Calculated properties

We ran rVV10 on SbGaSe2Te (Cm) and found that its ΔE_f is -0.2 eV atom⁻¹.
When BaScCuTe3 (Cmcm) is calculated with GGA-PBEsol, the ΔE_f is -1.2 eV atom⁻¹.
We ran rev-vdW-DF2 on rhombohedral Al2SeS (No. 160) and found that its ΔE_f is -0.9 eV atom⁻¹.
We ran vdW-DF-cx on rhombohedral Bi3SbSe3Te3 (No. 160) (remark: doubtful: it includes the strain energy of another functional's geometry) and found that its ΔE_f is -0.3 eV atom⁻¹.
We ran rev-vdW-DF2 on orthorhombic Rb2Pd3Se4 (No. 69) and found that its ΔE_f is -0.7 eV atom⁻¹.
We ran HSE06 hybrid DFT on SrCa3Pb6Ga2 (R3m) and found that its ΔE_f is -0.3 eV atom⁻¹.
We ran rSCAN on InVO4 (F-43m) and found that its ΔE_f is -2.1 eV atom⁻¹.
We ran GGA-PBEsol on Cd3Hg2Te5 (R3m) and found that its ΔE_f is -0.3 eV atom⁻¹.
When orthorhombic Ga2STe2 (No. 44) is calculated with r2SCAN meta-GGA, the ΔE_f is -0.5 eV atom⁻¹.
When hexagonal Ga2TeSe (No. 187) is calculated with DFT-LDA, the ΔE_f is -0.4 eV atom⁻¹.
We ran HSE06 hybrid DFT on rhombohedral BaCaTe2 (No. 160) (remark: doubtful: it includes the strain energy of another functional's geometry) and found that its ΔE_f is -1.9 eV atom⁻¹.
We ran DFT-LDA on cubic Ta2CrCo (No. 225) and found that its ΔE_f is -0.1 eV atom⁻¹.